DFT results

rev-vdW-DF2//r2SCAN+rVV10 gives the removal of one surface atom as AlH3(g) on H-covered Al(100) at a coverage of 25.1 H atoms/nm², starting from the clean surface (1.27 nm² cell) (remark: not checked against measurements; a rebuilt layer, which a real surface needn't reach; an upper bound) a lowest removal energy found among the sites, with any ligands supplied by the surface of 1.64 eV.
r2SCAN+rVV10 predicts that the removal of one surface atom as GeCl(g) on Si0.5Ge0.5(100)-(2×1), with one Cl on each dimer atom, after adsorbing 13.1 O per nm² (1.23 nm² cell) (remark: not checked against measurements; a rebuilt layer, which a real surface needn't reach; an upper bound; one random arrangement of the alloy) has a lowest removal energy found among the sites, with any ligands supplied by the surface of 5.03 eV.